{"formula": "titanium dichloride", "sg": "Fmm2, no. 42", "case": "+1% biaxial strain in (010), no Poisson relaxation", "xc": "r2SCAN+rVV10", "calculated minimum vertical band gap [eV]": 1.020}
{"formula": "La4WSe2S", "sg": "Fmmm, no. 69", "xc": "r2SCAN meta-GGA", "density of states N(E) averaged over approximately EF ± 0.4 eV [states/eV per atom]": 0.731}
{"formula": "iron carbodiimide", "sg": "P-6m2, no. 187", "xc": "DFT (PBEsol)", "length of lattice vector a [Å]": 3.041, "lattice parameter c [Å]": 9.648, "density [g/cm³]": 4.120, "average nearest-neighbor distance [Å]": 1.453}
{"formula": "Ru5Ni3", "sg": "Im-3m, no. 229", "xc": "MS-B86bl", "remark": "doubtful: it includes the strain energy of another functional's geometry", "enthalpy of formation [eV atom⁻¹]": 0.4}
{"formula": "Hg2Pb3SnS6", "sg": "P3m1", "xc": "r2SCAN meta-GGA", "remark": "doubtful: it includes the strain energy of another functional's geometry", "enthalpy of formation [eV atom⁻¹]": -0.4}
{"formula": "ZrSc5Ru8In2", "sg": "P2/m, no. 10", "xc": "optB86b-vdW", "remark": "doubtful: it includes the strain energy of another functional's geometry", "enthalpy of formation [eV atom⁻¹]": -0.4}
{"formula": "In3GaP4", "sg": "Amm2, no. 38", "case": "+2.25% biaxial strain in (001), no Poisson relaxation", "xc": "r2SCAN meta-GGA", "remark": "without LO-TO splitting", "highest phonon wavenumber at q = 0 (without LO–TO splitting) [cm^-1]": 327}
{"formula": "PbMnWO6", "sg": "P312, no. 149", "case": "parallel spins", "xc": "vdW-DF2", "maximum local spin moment [μB]": 2.625}
{"formula": "carbon diselenide", "sg": "P4_2/mnm, no. 136", "case": "at a pressure of 1.5 GPa", "xc": "TASK", "calculated band gap Eg [eV]": 2.5}
{"formula": "Sr3Zn2Sn2", "sg": "Immm, no. 71", "xc": "AM05", "density of states N(E) averaged over approximately EF ± 0.2 eV [states/eV per atom]": 0.451}
{"formula": "C4F4S3", "sg": "P-1, no. 2", "xc": "rVV10", "remark": "doubtful", "me* [m0]": 2.40}
{"formula": "Hf4Mo3", "sg": "R-3m, no. 166", "case": "lattice parameters set to Nb4Mo3 values", "xc": "AM05", "density of states N(E) averaged over approximately EF ± 0.2 eV [states/eV per atom]": 1.255}